First-principles data

Task: estimate the PW91 result for a neutral O vacancy (next to 2 Nb) in B-Nb2O5 (space group C2/c) (28-atom cell).
Answer: total spin magnetic moment of the cell 1.993 Bohr magnetons and maximum spin magnetic moment on a single atom 0.494 Bohr magnetons

Task: estimate the DFT (PBEsol) result for a vanadium substitutional on titanium in cubic STO (space group Pm-3m) (site fraction 1/8) (remark: doubtful).
Answer: total spin magnetic moment of the cell 0.333 Bohr magnetons and maximum spin magnetic moment on a single atom 0.266 Bohr magnetons

Q: What does rev-vdW-DF2 give for a gallium substitutional on tin in alpha-tin(II) sulfide (with 12.5% gallium) (remark: doubtful)?
A: The total spin magnetic moment of the cell is 0.125 Bohr magnetons and the maximum spin magnetic moment on a single atom is 0.033 Bohr magnetons.

Task: estimate the PBEsol+D3 result for Al substituting for Mg (site 2 of 3) in MgZnO2 (space group P3m1) (16.7% Al) (remark: doubtful).
Answer: total spin magnetic moment of the cell 0.157 Bohr magnetons and maximum spin magnetic moment on a single atom 0.044 Bohr magnetons

Task: estimate the DFT (PBEsol) result for the neutral protactinium vacancy in YPaO4 (space group I4_1/amd) (24-atom supercell).
Answer: total spin magnetic moment of the cell 4.999 Bohr magnetons and maximum spin magnetic moment on a single atom 0.532 Bohr magnetons

Task: estimate the DFT (r2SCAN) result for a nitrogen substitutional on oxygen (site 1 of 2) in SnSiO4 (space group C222_1) (site fraction 1/16).
Answer: total spin magnetic moment of the cell 1 Bohr magnetons and maximum spin magnetic moment on a single atom 0.586 Bohr magnetons

Task: estimate the DFT (r2SCAN) result for C substituting for N (next to 1 In, 2 Sc and 3 Y) in Y2ScInN4 (space group I-4m2) (1 in 16) (remark: doubtful).
Answer: total spin magnetic moment of the cell 0.407 Bohr magnetons and maximum spin magnetic moment on a single atom 0.133 Bohr magnetons

Q: What does DFT (PBE) give for Bi substituting for S in K2S (space group Fm-3m) (1 in 8)?
A: The total spin magnetic moment of the cell is 1 Bohr magnetons and the maximum spin magnetic moment on a single atom is 0.453 Bohr magnetons.

Q: What does DFT (PBE) give for neutral hydrogen at an interstitial site in hafnium titanate (space group P2_1/m) (24-atom supercell)?
A: The total spin magnetic moment of the cell is 1 Bohr magnetons and the maximum spin magnetic moment on a single atom is 0.311 Bohr magnetons.

Task: estimate the optB88-vdW result for an arsenic substitutional on sulfur (site 5 of 7) in W2Mo2S7Te (space group P3m1) (site fraction 1/21) (remark: doubtful).
Answer: total spin magnetic moment of the cell 0.002 Bohr magnetons and maximum spin magnetic moment on a single atom 0.001 Bohr magnetons

Q: What does DFT (r2SCAN) give for the neutral boron vacancy in wurtzite boron nitride (48-atom supercell)?
A: The total spin magnetic moment of the cell is 3 Bohr magnetons and the maximum spin magnetic moment on a single atom is 0.386 Bohr magnetons.

Task: estimate the DFT (PBE) result for the neutral gallium vacancy (next to 4 P) in Ga2AsP (space group P-4m2) (32-atom supercell) (remark: doubtful).
Answer: total spin magnetic moment of the cell 0.141 Bohr magnetons and maximum spin magnetic moment on a single atom 0.013 Bohr magnetons